| Formula | Symmetry | Method | Magnetisation [T] | Spin polarisation at Fermi level [%] |
|---|---|---|---|---|
| Sr4As2N | I4/mmm | r²SCAN+rVV10 | 0.034 | -17 |
| Cu2Fe3PdO8 | R-3m | r²SCAN+U | 1.07 | 100 |